DFT results

* single HF molecule on free-standing 1L h-BN with a triangular N-centred four-atom vacancy whose 6 edge atoms are replaced by O, at the transition state for passing through: r2SCAN+rVV10 d(COM–sheet mid-plane) 0.02 Å, lateral distance of the center of mass from the defect center 0.04 Å, acute angle between the line from the molecule's F to its H and the sheet's normal 89 degrees, net molecular charge (Bader) -0.03 e, nearest H–O distance (H in the molecule, O in the sheet) 1.84 Å, F-H bond length in the molecule 0.940 Å
* one N2 molecule on free-standing monolayer 1H-MoS2 with one Mo vacancy, in its physisorption well: r2SCAN+rVV10 d(COM–sheet mid-plane) 4.83 Å, lateral distance of the center of mass from the defect center 0.18 Å, acute angle between the molecule's axis and the sheet's normal 84 degrees, net molecular charge (Bader) -0.01 e, nearest N–S distance (N in the molecule, S in the sheet) 3.60 Å, N-N bond length in the molecule 1.099 Å